* Cl$_2$ on clean Cu(100), coverage 0.99 per nm², reacted: split into 2 × Cl (on Cu), 1 Cl-Cl bond opened: r2SCAN+rVV10 (remark: this method missed its lab check) reactive adsorption energy from the gas (negative if exothermic) -5.08 eV